Calculated properties

V<sub>2</sub>Ta<sub>3</sub>CN<sub>4</sub> (P-6m2) was studied in PET-OMat-S (machine-learned potential), where its elastic constant C44 equals 167.0 GPa, its Poisson's ratio (Hill average) equals 0.241, its longitudinal speed of sound in a polycrystal equals 7.251 km/s, its transverse speed of sound in a polycrystal equals 4.236 km/s and its elastic Debye temperature equals 644.7 K.

Within SevenNet-0 (machine-learned potential), Sr2AlO3H (I4mm) is found to have an elastic constant C44 of 48.80 GPa, a Poisson's ratio (Hill average) of 0.259, a longitudinal speed of sound in a polycrystal of 5.870 km/s, a transverse speed of sound in a polycrystal of 3.349 km/s and an elastic Debye temperature of 466.2 K.

CuYGe (P6<sub>3</sub>mc) was studied in MACE-MPA-0 (machine-learned potential), where its elastic constant C44 equals 56.66 GPa, its Poisson's ratio (Hill average) equals 0.267, its longitudinal speed of sound in a polycrystal equals 4.630 km/s, its transverse speed of sound in a polycrystal equals 2.610 km/s and its elastic Debye temperature equals 322.6 K.

CdMg5S4Te2 (P3m1) was studied in SevenNet-0 (machine-learned potential), where its elastic constant C44 equals 13.62 GPa, its Poisson's ratio (Hill average) equals 0.341, its longitudinal speed of sound in a polycrystal equals 4.543 km/s, its transverse speed of sound in a polycrystal equals 2.233 km/s and its elastic Debye temperature equals 248.4 K.